Calculated properties

formula, space group, functional, result
Zn2CrO4, Imma, r2SCAN+U, ⟨V_Bader⟩(Zn) 9.5 Å³; ⟨V_Bader⟩(Cr) 6.9 Å³; ⟨V_Bader⟩(O) 11.7 Å³
SrPdAgSb₂, I4̄m2, r2SCAN+rVV10, ⟨V_Bader⟩(Sr) 20.3 Å³; ⟨V_Bader⟩(Pd) 22.9 Å³; ⟨V_Bader⟩(Ag) 21.2 Å³; ⟨V_Bader⟩(Sb) 29.0 Å³
Ni₅Pd₄, I4/mmm, DFT-r2SCAN, ⟨V_Bader⟩(Ni) 10.8 Å³; ⟨V_Bader⟩(Pd) 15.0 Å³
TaS₂I₂, P1̄, r2SCAN+rVV10, ⟨V_Bader⟩(Ta) 13.3 Å³; ⟨V_Bader⟩(S) 24.2 Å³; ⟨V_Bader⟩(I) 40.6 Å³
Ag14GaSn, Amm2, DFT-r2SCAN, ⟨V_Bader⟩(Ag) 17.6 Å³; ⟨V_Bader⟩(Ga) 16.4 Å³; ⟨V_Bader⟩(Sn) 19.9 Å³
Ti₄CrAl₃, P4/mmm, DFT-r2SCAN, ⟨V_Bader⟩(Ti) 12.4 Å³; ⟨V_Bader⟩(Cr) 16.5 Å³; ⟨V_Bader⟩(Al) 19.5 Å³
Au5Zn, C2/m, DFT-r2SCAN, ⟨V_Bader⟩(Au) 18.1 Å³; ⟨V_Bader⟩(Zn) 11.7 Å³
Na₂Pb₃I₈, C2/m, r2SCAN+rVV10, ⟨V_Bader⟩(Na) 10.4 Å³; ⟨V_Bader⟩(Pb) 26.8 Å³; ⟨V_Bader⟩(I) 53.0 Å³
TbAu₂In, Fm3̄m, DFT-r2SCAN, ⟨V_Bader⟩(Tb) 15.9 Å³; ⟨V_Bader⟩(Au) 24.5 Å³; ⟨V_Bader⟩(In) 19.2 Å³
BaAl, R3̄m, r2SCAN+rVV10, ⟨V_Bader⟩(Ba) 51.8 Å³; ⟨V_Bader⟩(Al) 31.9 Å³
NH4Ho(SO4)2·H2O, P21/c, DFT-r2SCAN, ⟨V_Bader⟩(N) 14.8 Å³; ⟨V_Bader⟩(H) 2.4 Å³; ⟨V_Bader⟩(Ho) 12.6 Å³; ⟨V_Bader⟩(S) 3.4 Å³; ⟨V_Bader⟩(O) 15.2 Å³
Sc₁₂Co₆Ga, Im3̄, DFT-r2SCAN, ⟨V_Bader⟩(Sc) 13.8 Å³; ⟨V_Bader⟩(Co) 23.8 Å³; ⟨V_Bader⟩(Ga) 37.8 Å³
Sc₂NiAl₄Si₂, I4/mmm, DFT-r2SCAN, ⟨V_Bader⟩(Sc) 12.0 Å³; ⟨V_Bader⟩(Ni) 30.5 Å³; ⟨V_Bader⟩(Al) 8.1 Å³; ⟨V_Bader⟩(Si) 30.6 Å³
ZrVB4, P6/mmm, DFT-r2SCAN, ⟨V_Bader⟩(Zr) 11.6 Å³; ⟨V_Bader⟩(V) 8.2 Å³; ⟨V_Bader⟩(B) 8.5 Å³
GdAuIn, P6̄2m, DFT-r2SCAN, ⟨V_Bader⟩(Gd) 18.4 Å³; ⟨V_Bader⟩(Au) 28.3 Å³; ⟨V_Bader⟩(In) 23.1 Å³
CrIr₂Pd, R3̄m, DFT-r2SCAN, ⟨V_Bader⟩(Cr) 9.6 Å³; ⟨V_Bader⟩(Ir) 16.2 Å³; ⟨V_Bader⟩(Pd) 14.2 Å³
KNa2Sb, Fm-3m, r2SCAN+rVV10, ⟨V_Bader⟩(K) 22.9 Å³; ⟨V_Bader⟩(Na) 11.0 Å³; ⟨V_Bader⟩(Sb) 67.9 Å³
YScNi2, Fm-3m, DFT-r2SCAN, ⟨V_Bader⟩(Y) 14.8 Å³; ⟨V_Bader⟩(Sc) 11.6 Å³; ⟨V_Bader⟩(Ni) 21.5 Å³
CaFe2O4-type strontium yttrate, -, DFT-r2SCAN, ⟨V_Bader⟩(Sr) 16.4 Å³; ⟨V_Bader⟩(Y) 12.4 Å³; ⟨V_Bader⟩(O) 15.3 Å³
Zr₅Sb₃As, P6₃/mcm, DFT-r2SCAN, ⟨V_Bader⟩(Zr) 16.2 Å³; ⟨V_Bader⟩(Sb) 29.6 Å³; ⟨V_Bader⟩(As) 21.9 Å³
BaGaON, Pca2₁, DFT-r2SCAN, ⟨V_Bader⟩(Ba) 24.4 Å³; ⟨V_Bader⟩(Ga) 9.1 Å³; ⟨V_Bader⟩(O) 16.6 Å³; ⟨V_Bader⟩(N) 14.6 Å³
BaCaGa3, Cmcm, DFT-r2SCAN, ⟨V_Bader⟩(Ba) 28.5 Å³; ⟨V_Bader⟩(Ca) 17.5 Å³; ⟨V_Bader⟩(Ga) 31.5 Å³
Hf₂PtAl₃, P6₃/mmc, DFT-r2SCAN, ⟨V_Bader⟩(Hf) 16.2 Å³; ⟨V_Bader⟩(Pt) 31.6 Å³; ⟨V_Bader⟩(Al) 12.2 Å³
Ti₂PtCu₃, Fddd, DFT-r2SCAN, ⟨V_Bader⟩(Ti) 9.9 Å³; ⟨V_Bader⟩(Pt) 21.8 Å³; ⟨V_Bader⟩(Cu) 13.6 Å³